Simulation summary

MgZnFe2Pd12 (space group #139)
functional: PBEsol+DMFT
largest paramagnetic-state d-shell local moment at long times: 2.897 μB
instantaneous d-shell moment (maximum over sites): 3.020 μB

Pd4Au5 (1 0 0) (space group #139), 8.5-Å-thick slab
functional: LDA
remark: doubtful: it includes the strain energy of another functional's geometry
surface formation energy: 2.14 J m-2